Task: estimate the DFT-r2SCAN result for an O atom (bonded to 3 In and 1 Zn; 3.31 Å from the defect) at an O vacancy holding two H (charge +2; as one H on metal and a hydroxyl; the missing O was bonded to 1 In, 1 Ga and 1 Zn; nearest metals Ga at 1.6 Å, Zn at 2.0 Å, Zn at 3.0 Å, In at 3.0 Å and In at 3.6 Å) in InGaZnO4 in a low-density amorphous state at 5.24 g/cm³ (remark: such values missed their lab check; a learned potential made the glass).
Answer: NQCC C_Q for ¹⁷O 2.55 MHz and electric field gradient asymmetry parameter 0.69

Q: What does DFT-r2SCAN give for an O atom (bonded to 2 In and 1 Ga; 3.30 Å from the defect) at an O vacancy (charge 0; the missing O was bonded to 3 In and 1 Zn; nearest metals In at 1.8 Å, In at 2.0 Å, Zn at 2.1 Å, In at 2.6 Å and Ga at 3.3 Å) in amorphous In-Ga-Zn oxide (In:Ga:Zn = 2:1:1) (remark: such values missed their lab check; a learned potential made the glass)?
A: The NQCC C_Q for ¹⁷O is 5.33 MHz and the electric field gradient asymmetry parameter is 0.42.

Q: What does DFT-r2SCAN give for an O atom (bonded to 3 In; 3.86 Å from the defect) at interstitial H (charge +1; as a hydroxyl; nearest metals Zn at 2.5 Å, In at 2.6 Å, Ga at 2.6 Å, In at 2.7 Å and In at 3.0 Å) in amorphous phase of In-Ga-Zn-O with 4:1:1 cation stoichiometry (remark: such values missed their lab check; a learned potential made the glass; the sign means little, as η is near 1)?
A: The NQCC C_Q for ¹⁷O is 5.16 MHz and the electric field gradient asymmetry parameter is 0.94.

Q: What does DFT-r2SCAN give for an O atom (bonded to 2 In, 1 Ga and 1 Zn; 3.52 Å from the defect) at an O vacancy holding one H (charge -1; as H on metal; the missing O was bonded to 2 In and 2 Zn; nearest metals Zn at 1.6 Å, In at 1.9 Å, Zn at 2.3 Å, In at 2.8 Å and Zn at 3.5 Å) in amorphous phase of In-Ga-Zn-O with 1:1:2 cation stoichiometry (remark: such values missed their lab check; a learned potential made the glass; metals trap two of the electrons, and in HSE06 such forms are almost never as stable as charge +1)?
A: The NQCC C_Q for ¹⁷O is 2.13 MHz and the electric field gradient asymmetry parameter is 0.56.

Q: What does DFT-r2SCAN give for an O atom (bonded to 4 In at 2.09 to 2.25 Å) in a-In-Zn-O (cation ratio In:Zn = 1:1) (defect-free, quenched sample 4) (remark: such values missed their lab check; a learned potential made the glass; the sign means little, as η is near 1)?
A: The NQCC C_Q for ¹⁷O is 1.95 MHz and the electric field gradient asymmetry parameter is 0.92.

Q: What does LAK on r²SCAN geometries give for an O atom (bonded to 4 In at 2.08 to 2.27 Å) in a-In-Zn-O (cation ratio In:Zn = 5:1) (defect-free, quenched sample 1) (remark: such values missed their lab check; a learned potential made the glass)?
A: The NQCC C_Q for ¹⁷O is 2.52 MHz.

Task: estimate the HSE06 on r²SCAN geometries result for an O atom (bonded to 1 In and 2 Zn at 1.88 to 2.14 Å) in amorphous phase of In-Ga-Zn-O with 3:1:2 cation stoichiometry (defect-free, quenched sample 2) (remark: such values missed their lab check; a learned potential made the glass; the sign means little, as η is near 1).
Answer: NQCC C_Q for ¹⁷O 1.76 MHz

Q: What does HSE06 on r²SCAN geometries give for an O atom (bonded to 1 Ga and 2 Zn; 2.69 Å from the defect) at an O vacancy holding one H (charge -1; as H on metal; the missing O was bonded to 1 In, 1 Ga and 2 Zn; nearest metals In at 1.9 Å, Ga at 1.9 Å, Zn at 2.4 Å, Zn at 2.4 Å and Zn at 3.4 Å) in amorphous In-Ga-Zn oxide (In:Ga:Zn = 2:1:3) (remark: such values missed their lab check; a learned potential made the glass; it may ionize in a larger cell; metals trap two of the electrons, and in HSE06 such forms are almost never as stable as charge +1)?
A: The NQCC C_Q for ¹⁷O is -2.16 MHz.

Task: estimate the DFT-r2SCAN result for an O atom (bonded to 3 In and 1 Zn; 3.55 Å from the defect) at interstitial H (charge -1; as a hydroxyl; nearest metals In at 2.5 Å, Zn at 2.7 Å, In at 2.7 Å, In at 2.8 Å and In at 3.1 Å) in amorphous phase of In-Ga-Zn-O with 3:1:1 cation stoichiometry (remark: such values missed their lab check; a learned potential made the glass; it may ionize in a larger cell; metals trap two of the electrons, and in HSE06 such forms are almost never as stable as charge +1; includes a lasting rearrangement of the glass).
Answer: NQCC C_Q for ¹⁷O 2.73 MHz and electric field gradient asymmetry parameter 0.43

Q: What does DFT-r2SCAN give for an O atom (bonded to 1 In, 1 Ga and 1 Zn; 2.57 Å from the defect) at an O vacancy holding two H (charge 0; as two H on metals; the missing O was bonded to 1 In, 2 Ga and 1 Zn; nearest metals Ga at 1.8 Å, Ga at 2.1 Å, In at 2.1 Å, Zn at 2.6 Å and Zn at 3.6 Å) in amorphous phase of In-Ga-Zn-O with 1:2:1 cation stoichiometry (remark: such values missed their lab check; a learned potential made the glass)?
A: The NQCC C_Q for ¹⁷O is 4.62 MHz and the electric field gradient asymmetry parameter is 0.34.

Q: What does LAK on r²SCAN geometries give for an O atom (bonded to 3 In and 1 Ga; 3.09 Å from the defect) at interstitial H (charge +1; as a hydroxyl; nearest metals In at 2.5 Å, In at 2.6 Å, Zn at 2.8 Å, In at 3.1 Å and Ga at 3.3 Å) in amorphous phase of In-Ga-Zn-O with 10:1:1 cation stoichiometry (remark: such values missed their lab check; a learned potential made the glass; the sign means little, as η is near 1)?
A: The NQCC C_Q for ¹⁷O is 2.11 MHz.

Task: estimate the DFT-r2SCAN result for an O atom (bonded to 3 Ga at 1.84 to 2.00 Å) in amorphous In-Ga oxide (In:Ga = 1:5) (defect-free, quenched sample 1) (remark: such values missed their lab check; a learned potential made the glass).
Answer: NQCC C_Q for ¹⁷O 4.30 MHz and electric field gradient asymmetry parameter 0.53

Task: estimate the HSE06 on r²SCAN geometries result for an O atom (bonded to 2 In and 1 Ga; 3.55 Å from the defect) at an O vacancy holding one H (charge -1; as H on metal; the missing O was bonded to 4 In; nearest metals In at 2.0 Å, In at 2.1 Å, In at 2.2 Å, In at 2.8 Å and Ga at 3.3 Å) in a-In-Ga-O (cation ratio In:Ga = 1:2) (remark: such values missed their lab check; a learned potential made the glass; metals trap two of the electrons, and in HSE06 such forms are almost never as stable as charge +1; the sign means little, as η is near 1).
Answer: NQCC C_Q for ¹⁷O 3.51 MHz

Task: estimate the DFT-r2SCAN result for an O atom (bonded to 3 In; 3.03 Å from the defect) at an O vacancy (charge +2; the missing O was bonded to 3 In; nearest metals In at 2.2 Å, In at 2.4 Å, In at 2.6 Å, In at 3.2 Å and In at 3.6 Å) in non-crystalline In2O3 (remark: such values missed their lab check; a learned potential made the glass).
Answer: NQCC C_Q for ¹⁷O 5.60 MHz and electric field gradient asymmetry parameter 0.65

Task: estimate the HSE06 on r²SCAN geometries result for an O atom (bonded to 2 In and 1 Ga; 2.63 Å from the defect) at an O vacancy (charge 0; the missing O was bonded to 1 In and 2 Ga; nearest metals Ga at 1.6 Å, In at 2.2 Å, Ga at 3.1 Å, Ga at 3.7 Å and In at 3.8 Å) in a-In-Ga-O (cation ratio In:Ga = 1:1) (remark: such values missed their lab check; a learned potential made the glass; the sign means little, as η is near 1).
Answer: NQCC C_Q for ¹⁷O 4.81 MHz

Task: estimate the LAK on r²SCAN geometries result for an O atom (bonded to 2 In and 1 Zn; to 2 In, 1 Ga and 1 Zn without the defect; 2.11 Å from the defect) at an O vacancy holding one H (charge -1; as H on metal; the missing O was bonded to 3 In and 1 Zn; nearest metals In at 1.7 Å, Zn at 2.1 Å, In at 2.5 Å, In at 2.6 Å and In at 3.4 Å) in amorphous phase of In-Ga-Zn-O with 5:1:3 cation stoichiometry (remark: such values missed their lab check; a learned potential made the glass; it may ionize in a larger cell; metals trap two of the electrons, and in HSE06 such forms are almost never as stable as charge +1).
Answer: NQCC C_Q for ¹⁷O 3.74 MHz